Simulation summary

Calculations on the gas-phase formation of InHF$_2$ and BH$_2$F from InF$_3$ and BH$_3$ via ligand exchange with ωB97M-V//ωB97X-D3(BJ) (remark: not checked against measurements) yield a relative enthalpy ΔH of the singlet TS in step 2 of 2 at 298 K (separated reactants as zero) of -128.8 kJ mol⁻¹.
With optB88-vdW//rev-vdW-DF2, we obtain for H loss from SiH$_2$Cl$_2$* to form SiHCl$_2$* and H* on the Si-terminated (111) facet of C54-type TiSi$_2$ already bearing 10.3 Cl adatoms per nm² (in-plane cell area 1.36 nm²) (remark: the same calculation in rev-vdW-DF2 missed its lab check on clean surfaces' barriers; the surface itself rearranges; the layer rearranges into a higher form than its reference, and a lower one may exist; an adsorbed state may be short-lived; the layer rearranges into a lower form than its reference; the layer has a lower arrangement that the search missed; counts from the reactant's rearranged layer; the top may be too high, as its layer is in a higher form than the reactant's; may include a further rebuilding of the surface) a reverse activation energy relative to the separately adsorbed products of 1.69 eV.
With ωB97M-V/SMD//B3LYP-D4, we obtain for the aqueous cleavage of the Si-H bond of Si(SiH3)(CH3)(OH)-H (a cluster model of silicon with carbon) by F⁻ (associative attack at 1 molar etchant, with 3 more water molecules included explicitly) (remark: this method missed its lab check) a complexation free energy at 25 °C (reactant complex minus separated reactants) of 20.9 kJ mol⁻¹, a Gibbs free energy of the first intermediate (adduct) relative to the separated reactants at 25 °C of 43.6 kJ mol⁻¹, a ΔG‡(TS2) with respect to the separated reactants for Si–H bond scission at 25 °C of 82.7 kJ mol⁻¹, a Gibbs free energy change at 25 °C from the separated reactants to the second intermediate, with the bond broken and a new group bonded to the central atom of 66.9 kJ mol⁻¹ and a relative Gibbs energy of the post-reaction complex (25 °C, separated reactants as zero) of -54.6 kJ mol⁻¹.
With r2SCAN + a Boltzmann size-effect model, we obtain for epsilon-InAu$_3$ ((011) top surface, current along [100], single crystal, fully diffuse surfaces, setting with a < b) (remark: not checked against measurements; its bulk resistivity comes from a calculation that missed its lab check) a thin-film resistivity at 295 K and 5 nm thickness of 17.5 micro-ohm cm, a thin-film resistivity at 295 K and 10 nm thickness of 13.3 micro-ohm cm and a thin-film resistivity at 295 K and 20 nm thickness of 11.1 micro-ohm cm.
With DD-RSH-CAM, we obtain for interstitial F in rhombohedral BaTiO3 [R3m] (remark: a lower state may be missing; the guest may have taken a host atom's site; a further charge may be stable; this method missed its lab check) a most positive stable charge of 2 e.
Calculations on the oxygen-oxygen pair ($\mathrm{O_{i}}$–$\mathrm{O_{i}}$) in cubic indium sesquioxide (charge +1, spin 1/2, about C1 symmetry, nucleus: O with 1 O at 1.33 Å and 2 In at 2.23 to 2.28 Å, 1.33 Å from the atom with the most spin) with HSE yield a smallest-magnitude principal value of the ¹⁷O hyperfine tensor of 30.5 MHz, an oxygen-17 hyperfine interaction tensor eigenvalue with the middle absolute value of 34.8 MHz, a principal component of A(¹⁷O) with the largest absolute value of -160 MHz and a core-polarisation term of the isotropic ¹⁷O HFCC of 51.5 MHz.
Calculations on zinc on the arsenic site in monoclinic arsenic(III) selenide (4e Wyckoff site, 3 Se neighbours, mean distance 2.42 Å) with HSE (remark: a charge may not be stable; not checked against measurements) yield an E(1+/1−) - E$_{VBM}$ of 0.59 eV and an E$_{CBM}$ - E(1+/1−) of 1.47 eV.
Calculations on the perovskite phase of LaLuO$_3$ ((001) epilayer with -1% biaxial strain, sp. gr. P21/m, pseudocubic a ≤ b) with PBEsol on r2SCAN+rVV10 geometries (remark: not checked against measurements) yield a mean Born dynamical charge of oxygen in the a direction of -2.72 e, an average Born dynamical charge of O along b of -2.54 e and an average Born effective charge of O along the c axis of -2.72 e.
With transition-state theory on HSE06-D3(BJ)//r2SCAN+rVV10, we obtain for the reaction O-Hf(NEtMe)3* → O-HfH(NEtMe)2* + MeN=CHMe (β-hydride elimination; following O-H* + Hf(NEtMe)4 → O-Hf(NEtMe)3* + HNEtMe; the grafted Hf is bonded to one O and one OH of the surface) on α-cristobalite SiO$_2$(101) with 4.9 single Si-OH groups per nm² (A = 1.63 nm² per surface cell) (remark: not checked against measurements; the products lie above the transition state; the saddle may be that of another motion) a log10 of the rate coefficient for crossing the barrier, in s⁻¹, at 100 °C of -9.5, a log10 of the rate coefficient for crossing the barrier, in s⁻¹, at 200 °C of -4.8, a log10 of the rate coefficient for crossing the barrier, in s⁻¹, at 300 °C of -1.7 and a log10 of the rate coefficient for crossing the barrier, in s⁻¹, at 400 °C of 0.5.
Calculations on silicon on the zirconium site in hafnium zirconate (HfZrO$_4$) [P$\bar{1}$, #2] (atomically ordered alloy) with HSE yield a shortest Si–O bond length, q = -1 of 1.67 Å, a Δr(Si) from the lattice site, q = -1 of 0.59 Å, a shortest Si–O bond length, q = -2 of 1.76 Å and a Δr(Si) from the lattice site, q = -2 of 0.48 Å.
With LDA, we obtain for layered hexagonal (held flat) AlN with Sc on 25% of the cation sites, with the dopants confined to every second basal plane (stress-free, Al36Sc12N48 cell) (remark: the same calculation in HSE06 missed its lab check) a calculated band gap (counting any defect levels) of 2.10 eV.
Calculations on a Si₂Ge≡Ge• centre near the SiO$_2$/relaxed Si$_{0.5}$Ge$_{0.5}$(001) interface (0.9 Å into the Si0.5Ge0.5 from interface 1, total charge 0, reaction: Ge• + HF → Ge-F + H) with HISS + transition-state theory with a kT/h prefactor (remark: one path at one site in one model; the released atom ends up bonded, not free; the products have a lower arrangement; not checked against measurements) yield a log10 of the reverse-reaction rate per second with zero-point vibrational energy correction, 125 °C of 0.9 and a log10 of the reverse-reaction rate per second with zero-point vibrational energy correction, 400 °C of 6.0.
With scalar-relativistic LDA, we obtain for a single gas-phase pair of neutral Ge and Pt atoms (lowest state found, referenced to the free atoms) (remark: not checked against measurements) a pair potential V(r) at r = 0.35 Å of 8580.1 eV, a pair potential V(r) at r = 0.4 Å of 5865.9 eV, a pair potential V(r) at r = 0.45 Å of 4137.6 eV, a pair potential V(r) at r = 0.5 Å of 2963.7 eV, a pair potential V(r) at r = 0.6 Å of 1547.8 eV and a pair potential V(r) at r = 0.7 Å of 857.4 eV.
With HSE06 + Boltzmann transport with a constant relaxation time, we obtain for RhYSi [Pnma, #62] (structure optimized with r2SCAN, axes chosen so that c > a > b) (remark: the same calculation in r2SCAN missed its lab check on Hall coefficients for a constant mean free path) an ordinary Hall coefficient R$_0$ at 295 K in a weak field parallel to a (negative for electron-like carriers) of 2.33 ×10⁻¹⁰ m³/C, a 295 K ordinary Hall coeff. (low field, B along b, − for electrons, + for holes) of 2.58 ×10⁻¹⁰ m³/C, an ordinary Hall resistivity per unit field ρ$_H$/B at 295 K for weak B along c (negative for electron-like conduction) of -3.27 ×10⁻¹⁰ m³/C and a direction-averaged ordinary low-field Hall coefficient R$_H$ at 295 K (negative for electrons) of 0.547 ×10⁻¹⁰ m³/C.
With PBE0-D3(BJ)//ωB97X-D3(BJ), we obtain for cleavage of the WO(OH)–O bond in gas-phase WO$_2$(OH) (remark: not checked against measurements) a ΔE$_{diss}$(0 K) of 7.04 eV.
Calculations on electron ionization of gaseous Ni(C$_2$H$_4$)(CO)$_3$ with neutral loss of Ni(CO)$_3$ to leave C$_2$H$_4$⁺ and 2 free electrons with B2GP-PLYP-D3(BJ)//ωB97X-D3(BJ) (remark: not checked against measurements) yield a thermochemical threshold at 0 K of 11.38 eV.
Calculations on a selenium divacancy ($\mathrm{V_{Se}}$–$\mathrm{V_{Se}}$) in 2H-tungsten(IV) selenide (2H polytype, at the measured lattice, charge 0, atom: W with 4 Se at 2.53 to 2.54 Å and 2 W at 2.80 Å, 2.3 Å from the defect) with PBEsol ΔSCF on r2SCAN geometries (remark: such values missed their lab check, which had only other elements) yield a W 4f XPS chemical shift relative to the defect-free host of -0.03 eV.
Calculations on In–P bond cleavage in InCl$_2$(H$_2$O)-PH$_2$ (a cluster model of InP) by HF in aqueous solution (explicit solvation by 3 further H2O, 1 mol dm⁻³ etchant, mechanism in which the metal first coordinates the new ligand) with r2SCAN-D4/SMD//B3LYP-D4 (remark: this method missed its lab check; the change with temperature is unreliable; the metal has fewer neighbors than in many solids, so may react far more easily than its film; the metal may hold too few waters; ωB97M-V's barriers on metals are below measured ones) yield a log₁₀(k$_{TST}$/s⁻¹) per bond (80 °C, [etchant] = 1 M) of 4.2.
Calculations on the gas-phase reaction Co(CH2CHCH2)(CO)3 → Co(CO)3 + CH2CHCH2 with a collision-limit estimate on PBE0-D3(BJ) with Lindemann falloff (remark: not checked against measurements) yield a log10(k$_{max}$ / s⁻¹) at 300 °C in 100 Pa N$_2$, with k$_{max}$ an upper bound on the rate constant of 1.3.
Calculations on the titanium-oxygen pair ($\mathrm{Ti_{Hf}}$–$\mathrm{O_{i}}$) in monoclinic hafnium dioxide [P2$_1$/c, #14] (lowest-energy structure taken separately for each charge) with HSE (remark: the supercell may bias an open shell's anisotropy; not checked against measurements) yield a change in charged-state formation energy at E$_F$ = VBM, q = +1, hydrostatic ΔV/V = -1.5% of 39 meV, a change in charged-state formation energy at E$_F$ = VBM, q = +1, hydrostatic ΔV/V = +1.5% of -35 meV, a change in defect formation energy at -2% biaxial strain in the (001) plane for charge state +1, with the Fermi level at the VBM of -190 meV, a change in defect formation energy at +2% biaxial strain in the (001) plane for charge state +1, with the Fermi level at the VBM of 92 meV, a formation energy change ΔE$_{form}$ at the VBM for defect charge +1 (uniaxial stress ∥ [100], -1% strain) of -5 meV and a formation energy change ΔE$_{form}$ at the VBM for defect charge +1 (uniaxial stress ∥ [100], +1% strain) of 12 meV.
Calculations on boron in an interstitial position in cubic yttrium(III) oxide with DD-RSH-CAM (remark: a lower state may be missing; a charge may not be stable; the host's gap may be too wide; this method missed its lab check) yield an E(3+/2+) - E$_{VBM}$ of 5.07 eV, an E$_{CBM}$ - E(3+/2+) of 2.01 eV, an E(2+/1+) - E$_{VBM}$ of 5.31 eV and an E$_{CBM}$ - E(2+/1+) of 1.77 eV.
With r2SCAN on r2SCAN+rVV10 geometries, we obtain for an F atom (bonded to 3 Rh of the surface; one of 2 alike) of reacted ClF3 (split into Cl (on Rh) and 3 × F (on Rh)) on clean (111) surface of rhodium (surface coverage 1.01 nm⁻²) (remark: other products may be lower) a ground-state Bader charge of F of -0.62 e, a Bader charge of F with the core hole (hole charge included) of -0.04 e, a Bader electrons gained by the adsorbate upon core-hole creation (overestimates the charge transfer) of 0.46 and a highest minus lowest initial-state F 1s core-level shift (CLS) among like atoms of 0.11 eV.
With r2SCAN+rVV10, we obtain for zb-GaN:Ca,Hf with Ca on 12.5% and Hf on 12.5% of cation sites (fully relaxed Ga$_{36}$Ca$_6$Hf$_6$N$_{48}$ supercell, one special quasi-random structure) a crystal volume per cation-sublattice site of 24.90 Å^3.
Calculations on the reaction N-[C3H7Cl2Si]* + MoO2Cl2 → N-MoOCl2(O[C3H7Cl2Si])* at a full inhibitor layer of trichloro(propyl)silane (bound by Si(nPr)Cl3 + H* → SiC3H7Cl2* + HCl; 2.6 per nm²) on amorphous Si$_3$N$_4$ film surface with NH$_2$ and NH site densities of 4.3 and 4.3 nm⁻², respectively (A = 1.16 nm² per cell) with optB88-vdW//r2SCAN+rVV10 (remark: not checked against measurements; its edge-sharing tetrahedra may be unusually reactive; one patch of a glass that a learned potential made; the slab has a lower form; the top may be a constrained point on the way into the layer) yield an E$_{TS}$ relative to the separated reactants of 1.65 eV and an activation energy from the adsorbed state of 2.33 eV.
Calculations on a 4-layer stack of GaSe in AbbA BccB AbbA BccB stacking (site letters run upward through the stack, cations lowercase and anions uppercase) with HSE06 on r2SCAN+rVV10 geometries (remark: not checked against measurements) yield an electrostatic potential offset of layer 2 relative to layer 1 (averaged over each layer's atoms, layers labelled from the bottom) of -7.6 mV, an electrostatic potential offset of layer 3 relative to layer 2 (averaged over each layer's atoms, layers labelled from the bottom) of 16.2 mV and an electrostatic potential offset of layer 4 relative to layer 3 (averaged over each layer's atoms, layers labelled from the bottom) of -23.5 mV.
Calculations on the gas-phase reaction Ca(dmap)2 + H2O → Ca(OH)(dmap) + Hdmap (dmap: 1-dimethylamino-2-propoxo) with transition-state theory on CCSD(T)//PBE0-D3(BJ) (remark: not checked against measurements; the saddle lies below the separated products; the reactants first form a complex; the barrier from the reactants' complex may be much higher) yield a common logarithm of the pseudo-unimolecular rate constant in s⁻¹ at 200 °C with the co-reactant at 100 Pa of 2.6, a common logarithm of the pseudo-unimolecular rate constant in s⁻¹ at 300 °C with the co-reactant at 100 Pa of 3.8 and a common logarithm of the pseudo-unimolecular rate constant in s⁻¹ at 400 °C with the co-reactant at 100 Pa of 4.6.
Calculations on the aqueous oxidation of the Si-C bond of Si(OSiH3)3-CH3 (a cluster model of a low-k organosilicate) by HO2⁻ (stepwise oxidative pathway, 1 M etchant, 3 added explicit waters) with r2SCAN-D4/SMD//B3LYP-D4 (remark: this method missed its lab check) yield a ΔG‡(25 °C, largest rise from reactants or any earlier minimum) of 60.0 kJ mol⁻¹ and a log₁₀(k$_{TST}$/s⁻¹) per bond (25 °C, [etchant] = 1 M) of 2.3.
Calculations on the reaction Ru(dmbd)(CO)3 → Ru(dmbd)(CO)2* + CO* (Ru(dmbd)(CO)3 = tricarbonyl(2,3-dimethylbutadiene)ruthenium) at a full inhibitor layer of pyridine (bound by pyridine → pyridine*; 2.5 per nm²), less one molecule per cell, on bare ruthenium(0001) (A = 1.57 nm² per cell) with rev-vdW-DF2//r2SCAN+rVV10 (remark: not checked against measurements; an unconfirmed saddle) yield an E$_{TS}$ relative to the separated reactants of -3.20 eV and an activation energy from the adsorbed state of 0.03 eV.
With r²SCAN, we obtain for Cu substituting for Co at the coincidence interface of Si-terminated CoSi2(111) with β-Si3N4(0001) (substituting on the most compressed Co site, one solute atom per 0.49 nm², matched at 4:1 surface cells, rotated by 0°, Si$_3$N$_4$ strained by -1.2% and -1.2%) (remark: not checked against measurements; an idealized interface, with no sites tried inside the Si3N4) an energy change on moving the solute from a substitutional site in bulk CoSi$_2$ to the segregation site of 0.23 eV.
Calculations on an O atom (bonded to 1 In and 2 Ga at 1.83 to 2.16 Å) in amorphous In-Ga-O with In:Ga = 1:1 (no defects, quench #4) with r²SCAN (remark: such values missed their lab check; a learned potential made the glass) yield a NQCC C_Q for ¹⁷O of 5.84 MHz and an asymmetry parameter η of the electric field gradient tensor of 0.31.
Calculations on the reaction cyclo[C(CH$_2$CH$_3$)(SiH$_2$)CHCHCHCH]* → cyclo[C(CH$_2$CH$_3$)(SiH)CHCHCHCH]* + H* on Si-terminated CoSi$_2$(111) with optB88-vdW//rev-vdW-DF2 (remark: not checked against measurements) yield a reaction energy with each species adsorbed separately of -0.49 eV.
Calculations on the gas-phase reaction Al(acac)I2 → Al(acac)I + I (acac: acetylacetonate) with optB88-vdW//PBE0-D3(BJ) (remark: not checked against measurements) yield a molar reaction enthalpy at 298 K of 340.8 kJ mol⁻¹.